According to r2SCAN+rVV10, against HSE06's band edges, O_i in antimony telluride (space group C2/m, no. 12) has an energy of the defect's acceptor level (E_VBM = 0) of 0.24 eV and a depth of the deepest CTL from the closest band edge of 0.24 eV.
According to DFT-r2SCAN, Gd3ONSe2 (space group C2/m, no. 12) has a cell volume per atom of 21.4 Å3/atom.